TASK run on sodium silver tantalum oxide NaAg₇Ta₈O₂₄ [R3] finished: calculated band-gap energy = 2.86 eV
a search for hops corrected in HSE06 (with a learned potential, which alone relaxed some or all structures) run on silver bismuth sulfide AgBiS₂ [C2/c], ion: Ag, by: vacancy, directions: 1 finished: HSE06 migration energy for vacancy-mediated Ag diffusion along the most favorable pathway = 0.31 eV